Calculated properties

* W2N [I41/amd], free-standing 0.64 nm thick (100) film, 3 atomic layers, 300 K, current along [010], by projection on atomic spheres: r²SCAN ballistic conductance projected onto layer 1 from the top (W + N), normalized to the total 40.0 %, ballistic conductance projected onto layer 2 from the top (W + N), normalized to the total 20.0 %